First-principles data

| Compound | Symmetry | Case | Theory | Remark | Lowest frequency of resonant phonon scattering, identified from phase shifts, sharp or broad [THz] |
|---|---|---|---|---|---|
| 4H-SiC | P63mc | F on C's site, 4H polytype, hexagonal (h) C site, charge +1, F relaxed off the site | PBEsol (partly with r²SCAN force constants) + T-matrix | not checked against measurements; the defect's scattering is probably a little low; a charged defect's resonance can depend on the cell's size; from a small supercell, whose images affect the defect strongly; rough, as an atom is too loosely held to be harmonic | 3.4 |
| magnesium oxide | - | iron in an interstitial position, q = +2, spin state 2S = 4 | PBEsol (partly with r²SCAN force constants) + T-matrix | not checked against measurements; the defect's scattering is probably a little low; a charged defect's resonance can depend on the cell's size; leaves out scattering by the defect's spin or reorientation | 1.9 |